formula, space group, system, functional, result
Sc2GaAlN4, Cm, -, PET-OMat-S (machine-learned potential), formation energy -1.2 eV/atom
Ba2HfZrO6, #123, at 4.5 GPa, DFT-PBEsol, "theoretical direct gap Eg,dir 3.474 eV"